## the gas-phase reaction TeMe(iPr) → TeMe + iPr
PBE0-D3(BJ) results
R(Te-C_LG) in the reactant, LG = leaving group: 2.165 Å
total Wiberg-Mayer bond order to the dissociating ligand: 0.94
reciprocal of the compliance constant of the bond that breaks: 193 N/m
QTAIM charge of the leaving ligand in the reactant: -0.17 e
electronic dissociation energy to frozen fragments: 261 kJ/mol

## gas-phase reaction Te(nPr)2 → Te(nPr) + nPr
PBE0-D3(BJ) results
R(Te-C_LG) in the reactant, LG = leaving group: 2.148 Å
total Wiberg-Mayer bond order to the dissociating ligand: 0.97
reciprocal of the compliance constant of the bond that breaks: 208 N/m
QTAIM charge of the leaving ligand in the reactant: -0.19 e
electronic dissociation energy to frozen fragments: 278 kJ/mol

## gas-phase reaction Te(CF3)2 → Te(CF3) + CF3
PBE0-D3(BJ) results
R(Te-C_LG) in the reactant, LG = leaving group: 2.179 Å
total Wiberg-Mayer bond order to the dissociating ligand: 0.90
reciprocal of the compliance constant of the bond that breaks: 200 N/m
QTAIM charge of the leaving ligand in the reactant: -0.29 e
electronic dissociation energy to frozen fragments: 240 kJ/mol

## gas-phase reaction TeMe(nPr) → TeMe + nPr
PBE0-D3(BJ) results
R(Te-C_LG) in the reactant, LG = leaving group: 2.151 Å
total Wiberg-Mayer bond order to the dissociating ligand: 0.97
reciprocal of the compliance constant of the bond that breaks: 205 N/m
QTAIM charge of the leaving ligand in the reactant: -0.19 e
electronic dissociation energy to frozen fragments: 277 kJ/mol